Simulation summary

| Formula | Symmetry | System | Functional | Remark | Result |
|---|---|---|---|---|---|
| Cs2Cu3TiF12 | R-3m | - | r²SCAN+U | - | volume 16 Å³ per atom |
| Ba2CaMoO6 | Fm-3m | - | r2SCAN | - | formation energy -2.9 eV per atom |
| TiRuTeO7 | P63mc | - | r²SCAN+rVV10 | - | magnetic moment 0.0 μB per atom |
| Na2HfS3 | C2/m | - | r²SCANh | - | width of the voltage window against Na 2.10 V |
| MgAl2Se4 | R-3m | - | r2SCAN | the crystal is unstable | energy to give off solid Se 1.68 eV per Se atom |
| trigonal K₂ZrCl₃F₃ | #147 | - | r2SCAN | - | density 2.51 g/cm³; energy above competing phases 35 meV/atom; cohesive energy 4.51 eV/atom |
| tetragonal ThFe₂B₂ | #139 | without spin polarization | r2SCAN | - | density 9.37 g/cm³; cohesive energy 5.78 eV/atom; states at Fermi level 0.583 per eV per atom |
| orthorhombic MnFeSnSe₃ | #63 | - | r²SCAN+rVV10 | - | formation energy -0.5 eV per atom |
| CsNa2YBi2 | P1 | - | r2SCAN | - | calculated band gap 1.0 eV |
| zinc aluminate spinel | - | - | r2SCAN | - | magnetic moment 0.0 μB per atom |
| Y3MnFe2C6 | Amm2 | (100) surface | r2SCAN | - | work function 2.4 eV |
| trigonal LiMnRh₄Al₆ | #164 | - | r2SCAN | - | formation energy -0.9 eV per atom |
| triclinic Si₂S₅ | #2 | - | r²SCAN+rVV10 | - | volume 25 Å³ per atom |
| rhombohedral ThMo₂Tc₃O₁₄ | #166 | - | r²SCAN+U | - | volume 16 Å³ per atom |
| tetragonal ZnGa₂SiAs₄ | #121 | - | r2SCAN | - | volume 22 Å³ per atom |
| Mn2Re4O16(O2)·12H2O | P-1 | - | r²SCAN+rVV10 | - | calculated band gap 1.6 eV |